Calculated properties

| formula | space group | functional | shortest P–P distance [Å] | closest Ag–P contact distance [Å] | closest Ca–P contact distance [Å] |
|---|---|---|---|---|---|
| CaAg2P2 | I4/mmm | r²SCAN | 2.25 | 2.64 | 3.16 |